{"compound": "Re4S5Se3", "space_group": "Cm", "method": "r2SCAN+D3(BJ)-ATM", "remark": "doubtful: the cells may differ in a second way, such as a distortion that only some of them made, so their differences needn't come from the stated change", "density of states within about 0.4 eV of the Fermi level [states/eV per atom]": 0.269}
{"compound": "tetragonal TiRhNi2", "space_group": "I4/mmm, no. 139", "method": "MACE-MPA-0 (machine-learned potential)", "volume [Å³/atom]": 13}
{"compound": "Ga3P2As", "space_group": "C222", "method": "DFT (PBEsol)", "formation energy [eV/atom]": -0.4}
{"compound": "ZrSeH2", "space_group": "R3m", "method": "HSE06 hybrid DFT", "density [g/cm³]": 5.883, "mean distance to the nearest neighbour [Å]": 2.177, "lattice constant a [Å]": 3.494, "lattice constant c [Å]": 13.79, "mean distance from the Se site to its 14 nearest neighbours [Å]": 2.888}